Ni2Ga (10-13) surface (P6_3/mmc), spin-unpolarized | r2SCAN meta-GGA | work function: 4.67 eV
Ca11Fe2N10 (Cm) | r2SCAN meta-GGA | volume per atom: 17.4 A^3/atom
Y3Cu11 (011) surface (Immm) | r2SCAN meta-GGA | molecular H2O adsorption energy (DFT, r2SCAN): -0.90 eV
MnRh7Se36Cl24 (P1) | r2SCAN+rVV10 | heat of formation: -0.49 eV per atom
Lu2O2S (P-3m1) | r2SCAN+rVV10 | heat of formation: -3.52 eV per atom
Ca2NiIrO6 (P2_1/c) | r2SCAN meta-GGA | incompressibility: 157 GPa
GdNi2Ga (Pmma) | r2SCAN+rVV10 | volume per atom: 16.0 A^3/atom
infinite-layer LaNiO2 | r2SCAN meta-GGA | shear modulus: 73 GPa | Young's modulus: 190 GPa
Mg2PtGe (P63/mmc) | r2SCAN meta-GGA | shear modulus: 55 GPa | Young's modulus: 140 GPa
AlTe (0001) surface (P6_3/mmc) | r2SCAN+rVV10 | ionization potential: 5.23 eV
AcVO3 (Pm-3m) | r2SCAN meta-GGA | volume per atom: 12.4 A^3/atom
CaPdIn4 (Cmcm) | r2SCAN+rVV10 | calculated density: 7.22 g/cm^3 | energy above the lowest-energy combination of other phases: 10 meV per atom | E_coh: 3.41 eV per atom | density of states at the Fermi level: 0.31 per eV per atom